When a Ga atom (neighbours O at 1.81, 1.83, 1.86 and 1.87 Å; nearest metal Zn at 3.13 Å; 6.2 Å from the defect) at an O vacancy holding one H (charge 0; as H on metal; the missing O was bonded to 2 Ga and 1 Zn; nearest metals Ga at 1.8 Å, Ga at 1.8 Å, Zn at 2.2 Å, Ga at 3.0 Å and Zn at 3.1 Å) in amorphous oxide of Ga and Zn in the atomic ratio 2:1 is calculated with r²SCAN (remark: not checked against measurements; a learned potential made the glass; this method's Ga and In couplings were 30 to 70% too small in two measured radicals; the isotropic part lacks core polarization; this form is never the stable one in HSE06), the isotropic average Tr(A)/3 of the ⁶⁹Ga hyperfine tensor is 47.7 MHz, the principal ⁶⁹Ga hyperfine coupling constant of smallest magnitude is 46.0 MHz, the principal ⁶⁹Ga HFCC (middle in magnitude) is 46.4 MHz and the principal value of A(⁶⁹Ga) with the largest magnitude is 50.8 MHz.
When a Ga atom (neighbours O at 1.85, 1.86, 1.86 and 1.88 Å; nearest metal Zn at 2.82 Å; 1.75 Å from the defect) at an O vacancy with one H 3.6 Å away (charge 0; as H on metal; the missing O was bonded to 1 In, 2 Ga and 1 Zn; the metals nearest to the vacant site are Ga at 1.8 Å, Zn at 2.7 Å, Ga at 3.0 Å, Ga at 3.4 Å and Ga at 3.7 Å) in amorphous InGaZnO4 of low density (4.75 g/cm³) is calculated with LAK on r²SCAN geometries (remark: not checked against measurements; a learned potential made the glass; the isotropic part lacks core polarization; this form is never the stable one in HSE06), the isotropic average Tr(A)/3 of the ⁶⁹Ga hyperfine tensor is 29.9 MHz, the principal ⁶⁹Ga hyperfine coupling constant of smallest magnitude is 27.5 MHz, the principal ⁶⁹Ga HFCC (middle in magnitude) is 28.3 MHz and the principal value of A(⁶⁹Ga) with the largest magnitude is 34.0 MHz.
When a Ga atom (neighbours O at 1.87, 1.88 and 1.91 Å; nearest metal Zn at 2.96 Å; 1.92 Å from the defect) with the most spin in its sphere at an O vacancy holding one H (charge 0; as H on metal; the missing O was bonded to 2 Ga and 2 Zn; nearest metals Zn at 1.8 Å, Ga at 1.9 Å, Ga at 2.0 Å, Zn at 2.2 Å and Ga at 3.3 Å) in amorphous oxide of Ga and Zn in the atomic ratio 5:1 is calculated with LAK on r²SCAN geometries (remark: not checked against measurements; a learned potential made the glass; it may ionize in a larger cell; the isotropic part lacks core polarization; this form is never the stable one in HSE06), the isotropic average Tr(A)/3 of the ⁶⁹Ga hyperfine tensor is 4075 MHz, the principal ⁶⁹Ga hyperfine coupling constant of smallest magnitude is 3998 MHz, the principal ⁶⁹Ga HFCC (middle in magnitude) is 4000 MHz and the principal value of A(⁶⁹Ga) with the largest magnitude is 4227 MHz.
When a Ga atom (neighbours O at 1.84, 1.89, 1.91 and 2.02 Å; nearest metal Ga at 3.15 Å; 5.85 Å from the defect) at an O vacancy holding one H (charge 0; as H on metal; the missing O was bonded to 1 In and 2 Ga; nearest metals Ga at 1.9 Å, In at 2.2 Å, Ga at 2.3 Å, Ga at 3.1 Å and Ga at 3.5 Å) in amorphous In-Ga oxide (In:Ga = 1:5) is calculated with HSE06 on r²SCAN geometries (remark: not checked against measurements; a learned potential made the glass; this method's Ga and In couplings were 30 to 70% too small in two measured radicals; the isotropic part lacks core polarization; this form is never the stable one in HSE06), the isotropic average Tr(A)/3 of the ⁶⁹Ga hyperfine tensor is 93.0 MHz, the principal ⁶⁹Ga hyperfine coupling constant of smallest magnitude is 89.0 MHz, the principal ⁶⁹Ga HFCC (middle in magnitude) is 90.0 MHz and the principal value of A(⁶⁹Ga) with the largest magnitude is 101 MHz.